DFT results

formula	space group	case	method	remark	isotropic ²⁷Al HFCC [MHz]	²⁷Al anisotropic hyperfine constant b (A∥ = a + 2b) [MHz]
α-Al2O3	R-3c	Mn on Al's site, charge -1, spin 5/2, about C3 symmetry, nucleus: Al with 6 O at 1.90 to 1.93 Å, 2.76 Å from the atom with the most spin	HSE06	the isotropic part lacks core polarization	-0.40	0.86
wurtzite aluminum nitride	-	carbon–magnesium complex (C_{N}–Mg_{Al}), charge 0, spin 1, about Cs symmetry, nucleus: Al with 3 N at 1.86 to 1.90 Å and 1 C at 1.95 Å, 1.95 Å from the atom with the most spin	DD-PBE0 on HSE06 geometries	the ground state is unsure; the isotropic part lacks core polarization	-23.8	0.91